Formula, Symmetry, System, Method, Result
Zn₂IrTi (110) surface, "F-43m, No. 216", 6.5 Å film, DFT-r2SCAN, mean distance to the closest neighbouring atom 2.546 Å; film thickness t from the outermost nuclear positions 4.947 Å; closest atom–atom distance 2.485 Å
Cu₄Rh₃ (110) surface, "I4/mmm, No. 139", 9.4 Å film, DFT-r2SCAN, mean distance to the closest neighbouring atom 2.503 Å; film thickness t from the outermost nuclear positions 7.500 Å; closest atom–atom distance 2.441 Å
Sn₂In₂Mg₅, -, "film with its surfaces parallel to the (001) planes, about 12 Å thick (on the ordered crystal's own axes), with Cd for the outermost In", DFT-PBEsol, mean distance to the closest neighbouring atom 3.004 Å; vertical distance between the top and bottom atoms 10.50 Å; shortest interatomic distance between a substituted site and the remainder of the film 2.950 Å
LiLuTe2, R-3m, "(11-20) surface, 14.7 Å film", DFT-HSE06, mean distance to the closest neighbouring atom 2.902 Å; film thickness t from the outermost nuclear positions 13.21 Å; closest atom–atom distance 2.790 Å